Computed values

Task: estimate the RPBE//r²SCAN+rVV10 result for a neutral Ga atom on Si's site in clean Si(001)-(2×1) surface, ε_xx = ε_yy = +1.5% (2.44 nm² surface cell) (remark: r2SCAN+rVV10 missed its lab check; a bare dimer is flat rather than buckled in some state; may include the trapping of the dopant's carrier; on this stretched face a flat dimer may be lower).
Answer: ΔE_seg (L9 → L6), <0 favourable -0.04 eV